Simulation summary

CaTiPt2Al (space group I-4m2); r²SCAN; cell volume per atom 19.3 Å³/atom
GaFe6Ti (space group P4/mmm, #123); r²SCAN; (ρλ)_max (worst transport axis) 24.4 ×10⁻¹⁶ Ω m²; spin polarization P of the electric current 18 %
Co8LaCa3P8 (space group P4/mmm, #123); r²SCAN; on-site magnetic moment m_La 0.05 μ_B
Ti5Si3C (space group P63/mcm, #193); r²SCAN; ω_p 3.14 eV; v_F,rms 3.06 ×10⁵ m/s; figure of merit ρ_0λ 15.9 ×10⁻¹⁶ Ω m²; plasma frequency along the direction where it is lowest 2.62 eV; maximum plasma frequency 3.97 eV; electrical resistivity times electron mean free path (ρ·λ) for transport along the best axis 10.7 ×10⁻¹⁶ Ω m²
Ga(SO4)F (space group P-1); r²SCAN; mean Bader charge on gallium atoms 2.19 e; mean Bader charge on sulfur atoms 4.14 e; mean Bader charge on oxygen atoms -1.40 e; mean Bader charge on fluorine atoms -0.75 e
GaRh2Mg3 (space group Fd-3m, #227); r²SCAN; Bader volume averaged over Mg sites 7.1 Å^3; Bader volume averaged over Rh sites 32.1 Å^3; Bader volume averaged over Ga sites 14.5 Å^3
Nb6Cr5Fe (space group Immm); r²SCAN; D(E_F) 0.73 per eV per atom
Cu7As (space group Fm-3m); r²SCAN; Re ε_r at 633 nm wavelength -16; ε″(633 nm) 12
Ga6Sc2Ca (space group Immm, #71); r²SCAN; Bader volume averaged over Ca sites 15.1 Å^3; Bader volume averaged over Sc sites 12.1 Å^3; Bader volume averaged over Ga sites 23.9 Å^3
C4H3N3O4Zn (space group Pca21, #29); r²SCAN+rVV10 shifted to the HSE06 gap; long-wavelength refractive index 1.79; high-frequency relative permittivity 3.19; n(589 nm) 1.88; optical birefringence (λ → ∞) 0.197; Δn(589 nm) 0.252; Abbe value 8.5
PdSc6Sb2 (space group P-62m, #189); r²SCAN; D(E_F) with spin-orbit interaction 0.72 per eV per atom
ZnCu3Ba2F14 (space group C2/c, #15); r²SCAN; E_hull 19 meV atom⁻¹; E_coh 4.12 eV per atom; calculated density 5.23 g cm⁻³
ScHfAu2 (space group P4/mmm); r²SCAN; enthalpy of formation -0.64 eV per atom
CsRbPdI4 (space group Pmmm); r²SCAN+rVV10; E_hull 28 meV atom⁻¹; E_coh 2.79 eV per atom; calculated density 4.24 g cm⁻³; formation energy per atom including spin-orbit coupling -1.079 eV per atom
IrCuRb2Cl6 (space group P-3m1, #164); r²SCAN+rVV10; theoretical bandgap energy 1.09 eV
AuSi (space group C2/m, #12); r²SCAN; Bader volume averaged over Au sites 23.5 Å^3; Bader volume averaged over Si sites 14.6 Å^3
PbTl2SiTe4 (space group I-42m, #121); r²SCAN + spin-orbit coupling; SOC-induced valence-band spin splitting 0.00 meV; conduction-electron spin splitting 0.00 meV
NpHgCl3 (space group P-1, #2); r²SCAN+rVV10; mean Bader charge on mercury atoms 0.04 e; mean Bader charge on neptunium atoms 2.06 e; mean Bader charge on chlorine atoms -0.70 e
Sc3Ni2CuAl3 (space group P-62m); r²SCAN; (ρλ)_max (worst transport axis) 19.6 ×10⁻¹⁶ Ω m²
Pb4HgBr8 (space group C2/m); r²SCAN shifted to the HSE06 gap + spin-orbit coupling; long-wavelength refractive index 2.26; high-frequency relative permittivity 5.11; n(589 nm) 2.51; optical birefringence (λ → ∞) 0.064; Δn(589 nm) 0.120; direct-transition absorption onset at α = 1 × 10⁴ cm⁻¹ 2.16 eV
MgCeN2 (space group Pnma, #62); r²SCAN; Bader volume averaged over Ce sites 16.2 Å^3; Bader volume averaged over Mg sites 5.1 Å^3; Bader volume averaged over N sites 15.5 Å^3
GdNaCl4 (space group P-1, #2); r²SCAN+rVV10; elastic stiffness C45 0.0 GPa; elastic stiffness C46 -1.1 GPa; elastic stiffness C56 -1.9 GPa
Hf3Ni4Sb2As2 (space group I-42m); r²SCAN; magnitude of the Sb quadrupole coupling constant 129 MHz; frequency of the uppermost Sb NQR line 36.7 MHz; principal EFG component V_zz at the As site -2.99 ×10²¹ V/m²; EFG asymmetry parameter η at the As site 0.53; magnitude of the As quadrupole coupling constant 22.5 MHz; frequency of the uppermost As NQR line 11.7 MHz
ScBaO3 (space group Pm-3m, #221); r²SCAN; cell volume per atom 14.6 Å³/atom